DFT results

crystal & symmetry & functional & real part of the dielectric constant at a wavelength of 633 nm & imaginary part of the dielectric constant at a wavelength of 633 nm \\
\hline
orthorhombic Y3Rh2Sn3 & Cmcm & DFT-r2SCAN & 3.7 & 13 \\